Calculated properties

* GaAlSe2 (P-6m2), on the lattice of GaAlTe2: r2SCAN+D3(BJ) (remark: without LO-TO splitting) highest optical phonon frequency at Γ 422 cm-1
* GaNbO4 (P2/c): r2SCAN meta-GGA ρ 5.895 g/cm³, average nearest-neighbor distance ⟨dNN⟩ 1.920 angstrom, lattice parameter along the a axis 4.616 angstrom, lattice parameter b 5.581 angstrom, c 4.957 angstrom, ∠(a, c) of the conventional cell 90.86 °